DFT results

formula  space group  case  method  remark  vacuum work function [eV]
W5Ag  -  slab cut parallel to the (010) plane, t_film ≈ 14 Å, surface ∥ parent {100}_cubic, outermost W → Ta  DFT-PBEsol  -  4.41
L10 AuCu  P4/mmm  (101)-oriented surface, thickness t = 6.6 Å  r2SCAN+SOC  -  4.98
TiRh  -  slab cut parallel to the (001) plane, about 8 Å thick, with iridium in place of the outermost rhodium  DFT (LDA)  -  4.22
HfZr2  P6/mmm  (10-10)-oriented surface, thickness t = 8.6 Å  DFT-r2SCAN  -  3.22
Au2Cu  I4/mmm  (001) surface, 11.0 Å film  DFT-HSE06  -  4.92
Mg4IrPdIn2  P-6m2  (11-20)-oriented surface, thickness t = 9.2 Å  DFT-PBEsol  -  4.22
HfGe  Fm-3m  (001)-oriented surface, thickness t = 10.7 Å  DFT-HSE06  doubtful  4.40
Pt2Ag  P21/m  (001)-oriented surface, thickness t = 8.3 Å  r2SCAN+SOC  -  4.61
Sr2Cu  Pnma  (010)-oriented surface, thickness t = 8.6 Å  DFT-HSE06  -  2.70
Mg3IrAu2  P4/mmm  (110) surface, 8.8 Å film  DFT-PBEsol  -  4.20
V5Sb4  I4/m  (110)-oriented surface, thickness t = 6.9 Å  optPBE-vdW  -  4.55
Ta2WC3  I4/mmm  (110)-oriented surface, thickness t = 8.8 Å  MVS  -  3.62
TiAuAl  P-6m2  (11-20)-oriented surface, thickness t = 4.3 Å  rev-vdW-DF2  -  4.80
Zr4PtCu  I422  (100)-oriented surface, thickness t = 10.0 Å  DFT-HSE06  -  3.25
HgSnBi2  R-3m  (11-20)-oriented surface, thickness t = 6.6 Å  HSE12  doubtful  3.99
CaRhZn  Pnma  (010)-oriented surface, thickness t = 13.1 Å  vdW-DF3-opt1  -  3.67
Ti5Mo  P-1  (001)-oriented surface, thickness t = 19.8 Å  DFT (LDA)  -  4.43
ScInO  R-3m  (10-11)-oriented surface, thickness t = 11.8 Å  DFT-r2SCAN  -  3.46
Ta2Mo2C3  C2/m  (001)-oriented surface, thickness t = 10.4 Å  r2SCAN+SOC  -  3.87
Fe5Co3PtNi  P4mm  (110)-oriented surface, thickness t = 7.7 Å  DFT-PBEsol  -  4.98
TaCoCuAl  F-43m  (110)-oriented surface, thickness t = 8.4 Å  WC  -  4.53
ZrNi2Ga  -  (110) film, about 8 Å thick  MVS  -  3.84
ScZrZn3  -  (010) film, about 13 Å thick (on the ordered crystal's own axes), with Lu for the outermost Sc  GAM  -  2.73
NiSbAs  Pmn21  (110)-oriented surface, thickness t = 8.9 Å  DFT-r2SCAN  -  4.72
SrPdZnSn2  P4/nmm  (100)-oriented surface, thickness t = 4.5 Å  DFT-HSE06  -  3.92
Mn3Co  P63/mmc  (0001) surface, 3.9 Å film  DFT (LDA)  -  5.30
PbTe3  P4/nmm  (100)-oriented surface, thickness t = 13.4 Å  DFT-HSE06  doubtful  4.57
La2PdAl6  P-3m1  (10-10)-oriented surface, thickness t = 10.5 Å  HISS  -  3.03
Ir2NiCu2Al5  Amm2  (010)-oriented surface, thickness t = 4.2 Å  HISS  -  4.88
Ca2Ni2Ga3  C2/m  (100)-oriented surface, thickness t = 13.4 Å  SG4  -  3.11
Au3Ag2In  Pmmn  (100)-oriented surface, thickness t = 4.8 Å  DFT-PBEsol  doubtful  4.73
Co2Fe  I4/mcm  (101) surface, 8.6 Å film  DFT-PBEsol  -  4.20